| formula | symmetry | functional | effective mass of electrons along the crystallographic b axis [m_e] |
|---|---|---|---|
| monoclinic CsLiPuCl4 | P2_1/m | r²SCAN+rVV10 | 10 |